{"compound": "clean α-Al2O3(0001) slab", "system": "surface Al atom (bonded to 3 O, and to S of the adsorbate; 0.3 Å above the adsorbate-free surface's top heavy atom) beside intact adsorbed H2S, adsorbed at a surface density of 0.73 × 10¹⁴ per cm²", "method": "r²SCAN on r²SCAN+rVV10 geometries", "remark": "at best metastable, as a reacted form is lower", "ground-state partial charge on Al from Bader analysis [e]": 2.45, "net Bader charge of the core-ionized aluminum atom, core-hole charge included [e]": 2.83}
{"compound": "Re", "space_group": "P63/mmc", "system": "Al substituting for Re at the I2 intrinsic stacking fault on (0001)", "method": "DFT-r2SCAN", "net atomic charge of Al from Bader analysis, site nearest the fault plane [e]": 1.97, "nearest-neighbour distance of Al at the site closest to the fault plane [Å]": 2.77, "aluminum Bader net charge away from the fault (bulk-like site) [e]": 1.98, "Al nearest-neighbour distance far from the fault plane [Å]": 2.754, "defect relaxation volume away from the fault, in the bulk-like region [Å^3]": -0.1}
{"compound": "bare Mo(110) surface", "system": "Al atom (bonded to 2 C and Cl, and to 3 Mo of the surface) of intact adsorbed AlMe2Cl, adsorbed at a surface density of 0.89 × 10¹⁴ per cm²", "method": "r²SCAN on r²SCAN+rVV10 geometries", "remark": "at best metastable, as a reacted form is lower", "ground-state partial charge on Al from Bader analysis [e]": 1.95, "net Bader charge of the core-ionized aluminum atom, core-hole charge included [e]": 1.39, "increase in the adsorbate's Bader electron population with the core hole (an overestimate of the charge transfer)": 1.19}
{"compound": "clean NiAl(110)", "system": "surface Al atom (bonded to 6 Ni and 3 Al, and to S of the adsorbate; 0.1 Å above the adsorbate-free surface's top heavy atom) beside intact adsorbed COS, adsorbed at a surface density of 1.08 × 10¹⁴ per cm²", "method": "r²SCAN on r²SCAN+rVV10 geometries", "remark": "at best metastable, as a reacted form is lower", "ground-state partial charge on Al from Bader analysis [e]": 1.78, "net Bader charge of the core-ionized aluminum atom, core-hole charge included [e]": 0.36}